1. Ca2NCl (space group P-3m1), O substituting for N, 1 in 9: SevenNet-l3i5 (machine-learned potential) ΔE$_{sub}$ -3.58 eV
2. orthorhombic AlYPAs (space group Pmm2, #25), sulfur-on-phosphorus substitution, 1 in 8: SevenNet-l3i5 (machine-learned potential) ΔE$_{sub}$ -1.38 eV